DFT results

- CaMoO4 (space group I41/amd), neutral Ca vacancy, 48-atom cell: r²SCAN+rVV10 net spin moment of the cell 2 μB, largest spin moment on one atom 0.303 μB
- In₅Ga₃Te₂Se₆ (space group P3m1, No. 156), neutral In on the Se site (site 5 of 6), calculated in a cell of 48 atoms: r²SCAN+D3(BJ)-ATM (remark: doubtful: the moment doesn't fit the electron count, so bands are partly filled on this k-mesh) net spin moment of the cell 0.763 μB, largest spin moment on one atom 0.094 μB
- zircon-type lanthanum vanadate, Zn-on-vanadium substitution, 1/6 substitution: DFT (PBEsol) net spin moment of the cell 3 μB, largest spin moment on one atom 0.527 μB
- barium tungsten oxide (BaW₂O₆) (space group C2/m, No. 12), vanadium-on-W substitution, 1/8 substitution: r²SCAN+rVV10 net spin moment of the cell 1 μB, largest spin moment on one atom 0.901 μB
- GaAl5P3Sb3 (space group Pmm2), neutral Ga-on-P antisite (site 2 of 2), 24-atom cell: r2SCAN meta-GGA (remark: doubtful: the moment doesn't fit the electron count, so bands are partly filled on this k-mesh) net spin moment of the cell 0.536 μB, largest spin moment on one atom 0.080 μB
- MgInBi (space group F-43m), neutral Mg interstitial, 24-atom cell: SCAN (remark: doubtful: the moment doesn't fit the electron count, so bands are partly filled on this k-mesh) net spin moment of the cell 0.555 μB, largest spin moment on one atom 0.018 μB
- InHS (space group P1̄, No. 2), As-on-S substitution, 1/8 substitution: DFT-LDA net spin moment of the cell 0.913 μB, largest spin moment on one atom 0.321 μB
- magnesium lead tin telluride (MgPbSn₂Te₄) (space group P2/m, No. 10), Bi-on-Pb substitution, 1/4 substitution: HSE06 hybrid DFT (remark: doubtful) net spin moment of the cell 1 μB, largest spin moment on one atom 0.278 μB
- magnesium tantalate (MgTa₂O₆) (space group P4₂/mnm, No. 136), Ni-on-Mg substitution, 1/4 substitution: DFT (PBEsol) net spin moment of the cell 2 μB, largest spin moment on one atom 1.560 μB
- Mn₂CoAl intermetallic (space group F4̄3m, No. 216), Rh-on-Co substitution, 1/8 substitution: vdW-DF-cx (remark: doubtful: the moment doesn't fit the electron count, so bands are partly filled on this k-mesh) net spin moment of the cell 56.41 μB, largest spin moment on one atom 3.224 μB
- CoAg₄Al₃ intermetallic (space group R3m, No. 160), neutral Al on the Ag site (site 1 of 4), calculated in a cell of 32 atoms: r2SCAN meta-GGA (remark: doubtful) net spin moment of the cell 3.322 μB
- LiLa2FeO6 (space group R-3), Sr substituting for La, 1 in 8: DFT (PBEsol) (remark: not the ground state) net spin moment of the cell 13 μB, largest spin moment on one atom 2.210 μB
- 6H-zinc sulfide, Ti-on-Zn substitution (site 1 of 3), 1/18 substitution: r2SCAN meta-GGA net spin moment of the cell 2.003 μB, largest spin moment on one atom 1.531 μB
- tungsten trioxide (WO₃) (space group P4̄2₁m, No. 113), Bi-on-W substitution, Bi doping level: 25%: HSEsol (remark: doubtful) net spin moment of the cell 0.000 μB, largest spin moment on one atom 0.082 μB
- cesium rubidium copper arsenide (CsRb₃Cu₂As₂) (space group Pm, No. 6), Sn-on-As substitution (9-fold site), Sn doping level: 25%: PBEsol+U net spin moment of the cell 1 μB, largest spin moment on one atom 0.298 μB
- Tl₅Cl₃Br₂ (space group C2/m, No. 12), O-on-Cl substitution (6-fold site), O doping level: 11.1%: r2SCAN meta-GGA net spin moment of the cell 1 μB, largest spin moment on one atom 0.726 μB
- cadmium zinc sulfide (CdZn₆S₇) (space group C2, No. 5), Sb-on-Zn substitution (site 3 of 3), 1/12 substitution: r²SCAN+D4 (remark: doubtful) net spin moment of the cell 0.500 μB, largest spin moment on one atom 0.166 μB
- ε-FeSi (space group P213), Na substituting for Fe, 1 in 16: DFT (PBEsol) net spin moment of the cell 0.941 μB, largest spin moment on one atom 0.150 μB
- Ag2ZnSnS4 (space group I-42m), Se substituting for Ag, 1 in 10: SCAN+rVV10 (remark: doubtful: the moment doesn't fit the electron count, so bands are partly filled on this k-mesh) net spin moment of the cell 0.750 μB, largest spin moment on one atom 0.174 μB
- Mo2SnS6 (space group P3m1), Fe substituting for Mo (site 1 of 2), 1 in 8: DFT-LDA (remark: doubtful: the moment doesn't fit the electron count, so bands are partly filled on this k-mesh) net spin moment of the cell 2.125 μB, largest spin moment on one atom 1.936 μB
- barium manganese zinc fluoride (BaMnZnF₆) (space group P312, No. 149), neutral Xe interstitial defect, calculated in a cell of 27 atoms: DFT (PBEsol) net spin moment of the cell 15 μB, largest spin moment on one atom 4.421 μB
- potassium manganese hydride (K₂MnH₆) (space group Fm3̄m, No. 225), Bi-on-Mn substitution, 1/4 substitution: MN15-L (remark: doubtful: the run may have ended in a false, metastable or unconverged electronic or spin state) net spin moment of the cell 8.074 μB
- Y4S3O4 (space group Amm2), N substituting for O (site 2 of 3), 1 in 12: DFT (PBEsol) (remark: doubtful) net spin moment of the cell 0.481 μB, largest spin moment on one atom 0.163 μB
- copper tin bismuth selenide (CuSnBiSe₃) (space group P2₁/m, No. 11), neutral Cu on the Sn site, calculated in a cell of 24 atoms: DFT-LDA (remark: doubtful) net spin moment of the cell 0.001 μB, largest spin moment on one atom 0.000 μB